According to r2SCAN+rVV10, the reaction C4H12NOSi* + H* → C4H13NOSi at a full inhibitor layer of bis(dimethylamino)dimethylsilane (bound by SiMe2(NMe2)2 + H* → SiC4H12N* + C2H7N; 2.1 per nm²) on a-SiO2 (4.1 OH/nm²) (in-plane cell area 1.45 nm²) (remark: one patch of a glass that a learned potential made; the slab has a lower form) has an O–Si bond length of the newly formed bond in the product of 1.66 Å.